First-principles data

HfNiRh2 in P4/mmm by DFT-r2SCAN => energy of formation -0.69 eV per atom